At the r²SCAN level, cubic AgPdF3 (Pm-3m, cubic) shows a crystallographic density Dx of 6.04 g/cm³, an energy above the lowest-energy combination of other phases of 103 meV atom⁻¹ and an E_coh per atom of 3.14 eV/atom.